With DFT-r2SCAN, we obtain for Ba5Al2Sn5 (space group C2/m) a field gradient Vzz (Al) of 2.26 ×10²¹ V/m², a field gradient's asymmetry (Al) of 0.03, a quadrupole coupling size (Al) of 8.01 MHz and a highest NQR line (Al) of 2.40 MHz. With DFT-r2SCAN, we obtain for CaIrO4 (space group P21) a field gradient Vzz (Ca) of 4.50 ×10²¹ V/m², a field gradient's asymmetry (Ca) of 0.55, a quadrupole coupling size (Ca) of 4.44 MHz and a highest NQR line (Ca) of 0.922 MHz. With DFT-r2SCAN, we obtain for GeO8P2Pb (space group C2/c) a field gradient Vzz (Pb) of 3.34 ×10²¹ V/m², a field gradient's asymmetry (Pb) of 0.27, a field gradient Vzz (Ge) of -3.22 ×10²¹ V/m², a field gradient's asymmetry (Ge) of 0.55, a quadrupole coupling size (Ge) of 15.3 MHz and a highest NQR line (Ge) of 2.48 MHz. Calculations on Ba3Ge2Si2 (space group C2/m) with DFT-r2SCAN yield a field gradient Vzz (Ge) of -5.90 ×10²¹ V/m², a field gradient's asymmetry (Ge) of 0.67, a quadrupole coupling size (Ge) of 27.9 MHz, a highest NQR line (Ge) of 4.48 MHz, a field gradient Vzz (Si) of 3.78 ×10²¹ V/m² and a field gradient's asymmetry (Si) of 0.20.